DFT results

Within HSE06, Li2ZnB2O5 in P21 is found to have a theoretical smallest direct gap of 6.55 eV and an energy relative to competing phases of 27 meV/atom.